Computed values

- Rb₃TlPu₂O₉ (P3̄m1): r²SCAN energy above the convex hull 87 meV atom⁻¹, cohesive energy 4.57 eV per atom, volumetric mass density 7.02 g/cc, formation energy per atom including spin-orbit coupling -2.214 eV per atom
- Cd₄BeTe₅ (I4̄): r2SCAN+rVV10 bulk elastic modulus 46 GPa